Computed values

1. Li2Ge2Te3 (space group C2/m): DFT (PBEsol) calculated lowest direct band-gap energy E_dir 0.783 eV
2. SrBr2 (space group No. 194): AM05 heat of formation -2.3 eV atom⁻¹ [experiment: SrBr2 (P4/n): formation enthalpy = -715.9 kJ/mol (298 K)]
3. Mo2CrTaN4 (space group No. 164): HSE12s c33 820.0 GPa, c44 231.6 GPa, Poisson's ratio (Hill) 0.220, longitudinal wave velocity of the polycrystalline aggregate 8.121 km/s, polycrystalline transverse sound velocity 4.868 km/s, Θ_D (elastic) 753.3 K
4. Ti5Rh3 (space group No. 229): DFT (PBEsol) (remark: without LO-TO splitting) maximum zone-center phonon frequency (no LO-TO splitting) 285 cm⁻¹